Computed values

r²SCAN predicts that PtNa₂O₃ in Fddd (at 600 K) has a lattice component of thermal conductivity (κ_l) of 5.1 W m-1 K-1, a κ_lat without phonon-isotope scattering of 5.1 W m-1 K-1, a κ_L at 100 nm grain size of 3.6 W m-1 K-1, a lattice contribution to the thermal diffusivity of 1.5 mm²/s, a heat capacity at constant volume (C_v) of 3.49 MJ/(m³ K) and a heat-capacity-weighted anharmonic linewidth (% of frequency) of 2.7.
r2SCAN+U predicts that FeNd₃O₆ in Cmc2₁ (at 300 K) has a lattice component of thermal conductivity (κ_l) of 4.4 W m-1 K-1, a κ_lat without phonon-isotope scattering of 4.4 W m-1 K-1, a κ_L at 100 nm grain size of 2.8 W m-1 K-1, a lattice contribution to the thermal diffusivity of 2.0 mm²/s, a heat capacity at constant volume (C_v) of 2.25 MJ/(m³ K) and a heat-capacity-weighted anharmonic linewidth (% of frequency) of 2.2.